We ran TASK on interstitial H near the interface of Si3N4 on the polar faces of Al0.25Ga0.75N (interface 2: Si3N4 on the (000-1) N-terminated face of Al0.25Ga0.75N, site 5.8 Å into the Al0.25Ga0.75N, bonded to 1 N at q = +1, to 3 Al at q = -1) (remark: one site in one model; its depth differs with its charge; the same calculation in HSE06 missed its lab check) and found that its Fermi level position above the Al0.25Ga0.75N VBM where the stable charge state changes between +1 and -1 is 2.74 eV.
We ran r²SCAN on interstitial H near the interface of SiO2 on the polar faces of Al0.25Ga0.75N (4.8 Å into the Al0.25Ga0.75N from interface 2, the N face, (000-1), of Al0.25Ga0.75N against SiO2, bonded to 1 N at charge +1, bonded to 2 Al + 1 Ga at charge -1) (remark: one site in one model; one charge is only metastable; the same calculation in HSE06 missed its lab check) and found that its Fermi level position above the Al0.25Ga0.75N VBM where the stable charge state changes between +1 and 0 is 3.31 eV.
We ran r²SCAN on near-interface N vacancy in Al2O3/Al0.25Ga0.75N(0001) (depth 1.5 Å in Al0.25Ga0.75N from interface 1 (Ga-polar (0001) Al0.25Ga0.75N/Al2O3), site with 1 Al and 3 Ga neighbours) (remark: one site in one model; the defect moves or rebonds away from this site; not converged with the cell's size; the same calculation in HSE06 missed its lab check) and found that its Fermi level position above the Al0.25Ga0.75N VBM where the stable charge state changes between +3 and +1 is 1.02 eV.
When an N vacancy near the interface of pseudomorphic Al0.25Ga0.75N on GaN(0001) (GaN (0001) Ga-face against Al0.25Ga0.75N, interface 1, 1.6 Å into GaN, site bonded to 4 Ga) is calculated with HSE (remark: one site in one model; a metastable level; this method missed its lab check), the Fermi level position above the Al0.25Ga0.75N VBM where the stable charge state changes between +2 and +1 is 0.64 eV and the conduction band minimum of Al0.25Ga0.75N minus the (+2/+1) charge transition level is 3.08 eV.